First-principles data

non-crystalline In–Ga–Zn oxide with [In]:[Ga]:[Zn] = 1:1:4, Zn atom (with a share of the trapped electrons; neighbours O at 2.00, 2.07, 2.14 and 2.25 Å; nearest metal In at 2.65 Å; 2.74 Å from the defect) at interstitial H (charge -1; as a hydroxyl; nearest metals Ga at 2.4 Å, Ga at 2.6 Å, Ga at 2.6 Å, Zn at 2.7 Å and Zn at 2.8 Å) / LAK ΔSCF on r2SCAN geometries (remark: not checked against measurements; a learned potential made the glass; it may ionize in a larger cell; metals trap two of the electrons, and in HSE06 such forms are almost never as stable as charge +1; includes a lasting rearrangement of the glass; without the cell's charged background, about 0.2 eV higher per unit of positive charge) / Zn 2p XPS binding energy shift vs. the mean over Zn atoms in the defect-free film 0.11 eV
non-crystalline In–Ga–Zn oxide with [In]:[Ga]:[Zn] = 3:2:1, Zn atom (neighbours O at 1.93, 1.97 and 2.03 Å; H at 1.64 Å; nearest metal Zn at 3.12 Å; 1.64 Å from the defect) at an O vacancy holding one H (charge +1; as H on metal; the missing O was bonded to 1 In, 1 Ga and 1 Zn; nearest metals Ga at 1.8 Å, Zn at 1.9 Å, In at 2.3 Å, Ga at 3.2 Å and Ga at 3.5 Å) / LAK ΔSCF on r2SCAN geometries (remark: not checked against measurements; a learned potential made the glass; without the cell's charged background, about 0.2 eV higher per unit of positive charge) / Zn 2p XPS binding energy shift vs. the mean over Zn atoms in the defect-free film 0.46 eV
low-density amorphous InGaZnO$_4$ (5.53 g/cm³), nearest metal to an H on metal at an O vacancy holding one H (charge -1; with two electrons trapped on metals) / HSE06 ΔSCF on r2SCAN geometries (remark: not checked against measurements; a learned potential made the glass; without the cell's charged background, about 0.2 eV higher per unit of positive charge; most sites may ionize in a larger cell; some sites include a lasting rearrangement of the glass; most sites are probably less stable than at charge +1) / Zn 2p BE shift vs. the defect-free film's Zn mean (average of 8 Zn sites) 0.14 eV / ΔE$_B$(Zn 2p) relative to the Zn average in the defect-free film (minimum of 8 Zn sites) -0.31 eV / Zn 2p core-level shift (CLS) from the mean Zn 2p BE of the defect-free film, maximum across the 8 sites that are Zn 0.45 eV
non-crystalline In–Ga–Zn oxide with [In]:[Ga]:[Zn] = 2:1:3, Zn atom (neighbours O at 1.94, 2.01 and 2.03 Å; H at 1.55 Å; nearest metal In at 2.91 Å; 1.55 Å from the defect) at interstitial H (charge -1; as H on metal; nearest metals Zn at 1.5 Å, Zn at 1.8 Å, Zn at 1.9 Å, Zn at 2.9 Å and Zn at 3.4 Å) / r2SCAN ΔSCF (remark: not checked against measurements; a learned potential made the glass; usually not the lowest form at this charge; includes a lasting rearrangement of the glass; without the cell's charged background, about 0.2 eV higher per unit of positive charge) / Zn 2p XPS binding energy shift vs. the mean over Zn atoms in the defect-free film 0.01 eV
a-HfO$_2$ on a-In$_3$GaZn$_2$O$_8$, Zn atom (bonded to 3 O at 1.85 to 1.94 Å; 2.1 Å from the defect's centre; 1.5 Å into the amorphous In3GaZn2O8 from the interface) at an O vacancy (charge +2; 0.5 Å into the amorphous In3GaZn2O8 from the interface) in a stack / HSE06 ΔSCF (remark: atoms' shifts narrowly missed their lab check; one small model of the interface; includes a wider rearrangement of the stack) / Zn 2p core-electron binding energy shift (ΔCEBE), zeroed at the interior average of the amorphous In$_3$GaZn$_2$O$_8$ film without the defect 1.28 eV
α-alumina, pair made of substitutional Zn on the Al site and substitutional Ge on the Al site, charge 0, atom: Zn with 6 O at 1.91 to 2.26 Å, part of the defect / r2SCAN ΔSCF (remark: such values missed their lab check, which had only other elements) / Zn 2p BE shift referenced to the zinc-on-aluminum defect with charge -1 0.63 eV / initial-state term of ΔE$_B$(Zn 2p) (reference: Zn on the Al site, defect charge -1) 0.68 eV / final-state component of the Zn 2p CLS (vs. Zn_Al with q = -1) -0.05 eV
a-Ga-Zn-O (cation ratio Ga:Zn = 1:2), Zn atom (with a share of the trapped electrons; neighbours O at 1.94, 2.08 and 2.15 Å; nearest metal Zn at 2.46 Å; 4.96 Å from the defect) at interstitial H (charge -1; as a hydroxyl; nearest metals Zn at 2.4 Å, Zn at 2.4 Å, Zn at 2.7 Å, Zn at 2.9 Å and Ga at 3.3 Å) / LAK ΔSCF on r2SCAN geometries (remark: not checked against measurements; a learned potential made the glass; metals trap two of the electrons, and in HSE06 such forms are almost never as stable as charge +1; includes a lasting rearrangement of the glass; without the cell's charged background, about 0.2 eV higher per unit of positive charge) / Zn 2p XPS binding energy shift vs. the mean over Zn atoms in the defect-free film 0.06 eV
a-Ga-Zn-O (cation ratio Ga:Zn = 1:1), Zn atom (with a share of the trapped electrons; neighbours O at 1.95, 2.07 and 2.10 Å; nearest metal Ga at 2.43 Å; 1.54 Å from the defect) at an O vacancy (charge 0; the missing O was bonded to 1 Ga and 2 Zn; nearest metals Ga at 1.4 Å, Zn at 1.5 Å, Zn at 1.8 Å, Ga at 3.3 Å and Ga at 3.4 Å) / LAK ΔSCF on r2SCAN geometries (remark: not checked against measurements; a learned potential made the glass) / Zn 2p XPS binding energy shift vs. the mean over Zn atoms in the defect-free film 0.44 eV
SiO$_2$ on InGaZnO$_4$ (both amorphous, model 2), Zn atom (bonded to 2 O at 1.91 to 1.93 Å and 1 N at 1.92 Å; bonded to the added N; 1.0 Å into the amorphous InGaZnO4 from the interface) at an O vacancy with 2 N in place of 2 O beside it (charge 0; 2.6 Å into the amorphous InGaZnO4 from the interface) in a stack / PBEsol ΔSCF on HSE06 geometries (remark: atoms' shifts narrowly missed their lab check; one small model of the interface; includes a wider rearrangement of the stack; atoms move off their sites) / ΔE$_B$(Zn 2p) relative to the same atom in the defect-free system -0.33 eV / contribution of initial-state effects to the zinc 2p XPS shift compared with the same atom without the defect -0.06 eV / contribution of final-state screening to the zinc 2p XPS shift compared with the same atom without the defect -0.27 eV
a-In-Zn-O (cation ratio In:Zn = 5:1), Zn atom (neighbours O at 1.93, 2.01, 2.04, 2.16 and 2.26 Å; nearest metal Zn at 2.84 Å; 2.36 Å from the defect) at interstitial H (charge +1; as a hydroxyl; nearest metals Zn at 2.4 Å, In at 2.6 Å, Zn at 2.7 Å, In at 2.7 Å and In at 2.8 Å) / r2SCAN ΔSCF (remark: not checked against measurements; a learned potential made the glass; without the cell's charged background, about 0.2 eV higher per unit of positive charge) / Zn 2p XPS binding energy shift vs. the mean over Zn atoms in the defect-free film 0.35 eV
a-In-Zn-O (cation ratio In:Zn = 1:3), nearest metal to an H on metal at an O vacancy holding two H (charge 0) / r2SCAN ΔSCF (remark: not checked against measurements; a learned potential made the glass; some sites include a lasting rearrangement of the glass) / Zn 2p BE shift vs. the defect-free film's Zn mean (average of 11 Zn sites) 0.17 eV / ΔE$_B$(Zn 2p) relative to the Zn average in the defect-free film (minimum of 11 Zn sites) -0.27 eV / Zn 2p core-level shift (CLS) from the mean Zn 2p BE of the defect-free film, maximum across the 11 sites that are Zn 0.46 eV / site-to-site variation (1σ) in the Zn 2p core-level shift across the 11 sites where the atom in question is Zn 0.19 eV
a-Ga-Zn-O (cation ratio Ga:Zn = 1:5), Zn atom (neighbours O at 1.86, 1.93, 1.97 and 2.11 Å; nearest metal Zn at 2.58 Å; 2.84 Å from the defect) at interstitial H (charge +1; as a hydroxyl; nearest metals Zn at 2.4 Å, Ga at 2.5 Å, Zn at 2.6 Å, Zn at 2.6 Å and Zn at 2.8 Å) / HSE06 ΔSCF on r2SCAN geometries (remark: not checked against measurements; a learned potential made the glass; includes a lasting rearrangement of the glass; without the cell's charged background, about 0.2 eV higher per unit of positive charge) / Zn 2p XPS binding energy shift vs. the mean over Zn atoms in the defect-free film -0.08 eV
a-Al$_2$O$_3$ on a-InGaZnO$_4$, Zn atom (bonded to 1 H at 1.63 Å and 3 O at 1.97 to 2.03 Å; bonded to the added H; 5.9 Å into the amorphous InGaZnO4 from the interface) at an O vacancy with added 2 H (charge +2; 6.8 Å into the amorphous InGaZnO4 from the interface) in a stack / r2SCAN ΔSCF on HSE06 geometries (remark: atoms' shifts narrowly missed their lab check; one small model of the interface; includes a wider rearrangement of the stack; atoms move off their sites) / Zn 2p core-electron binding energy shift (ΔCEBE), zeroed at the interior average of the amorphous InGaZnO$_4$ film without the defect 0.77 eV
a-Al$_2$O$_3$ on a-InGaZn$_4$O$_7$, Zn atom (bonded to 3 O at 1.97 to 2.08 Å and 1 Zn at 2.51 Å; 1.7 Å from the defect's centre; 2.2 Å into the amorphous InGaZn4O7 from the interface) at an O vacancy (charge 0; 1.4 Å into the amorphous InGaZn4O7 from the interface) in a stack / HSE06 ΔSCF (remark: atoms' shifts narrowly missed their lab check; one small model of the interface) / Zn 2p core-electron binding energy shift (ΔCEBE), zeroed at the interior average of the amorphous InGaZn$_4$O$_7$ film without the defect -0.04 eV
a-In-Zn-O (cation ratio In:Zn = 1:1), nearest metal to an H on metal at an O vacancy holding one H (charge +1) / LAK ΔSCF on r2SCAN geometries (remark: not checked against measurements; a learned potential made the glass; without the cell's charged background, about 0.2 eV higher per unit of positive charge; some sites aren't minima in HSE06; some sites include a lasting rearrangement of the glass) / Zn 2p BE shift vs. the defect-free film's Zn mean (average of 14 Zn sites) 0.33 eV / ΔE$_B$(Zn 2p) relative to the Zn average in the defect-free film (minimum of 14 Zn sites) 0.06 eV / Zn 2p core-level shift (CLS) from the mean Zn 2p BE of the defect-free film, maximum across the 14 sites that are Zn 0.99 eV
a-In-Zn-O (cation ratio In:Zn = 2:1), Zn atom (neighbours O at 1.97, 1.98 and 2.01 Å; H at 1.78 Å; nearest metal Zn at 3.00 Å; 1.78 Å from the defect) at an O vacancy with one H 2.7 Å away (charge -1; as H on metal; the missing O was bonded to 3 In and 1 Zn; the metals nearest to the vacant site are In at 1.5 Å, In at 2.1 Å, Zn at 2.2 Å, In at 2.4 Å and In at 3.7 Å) / LAK ΔSCF on r2SCAN geometries (remark: not checked against measurements; a learned potential made the glass; it may ionize in a larger cell; metals trap two of the electrons, and in HSE06 such forms are almost never as stable as charge +1; without the cell's charged background, about 0.2 eV higher per unit of positive charge) / Zn 2p XPS binding energy shift vs. the mean over Zn atoms in the defect-free film 0.23 eV